Simulation summary

When NiNb4 (C2/m) is calculated with RPA@r²SCAN, the E$_f$ is 0.05 eV per atom. We ran SCAN on LiBaSbICl5 (P1) (remark: doubtful: it includes the strain energy of another functional's geometry) and found that its E$_f$ is -1.75 eV per atom. When Ag$_7$Cu (Pmmm) is calculated with vdW-DF-cx (remark: doubtful: it includes the strain energy of another functional's geometry), the E$_f$ is 0.04 eV per atom. We ran PET-OMat-S (machine-learned potential) on La$_3$LuCo$_4$Sn$_2$ (Amm2) and found that its E$_f$ is -0.31 eV per atom. We ran MACE-MPA-0+D3(BJ) (machine-learned potential) on BaAg$_2$SiTe$_3$Se (Cmm2) and found that its E$_f$ is -0.54 eV per atom. When V$_4$Pd (Fmmm) is calculated with SevenNet-l3i5 (machine-learned potential), the E$_f$ is -0.05 eV per atom. When Li$_2$PbGeSe$_4$ (I$\bar{4}$2m) is calculated with AM05, the E$_f$ is -0.71 eV per atom. We ran r²SCAN+rVV10 on Zr2TiPd2Si3 (Cmc21) and found that its E$_f$ is -0.94 eV per atom.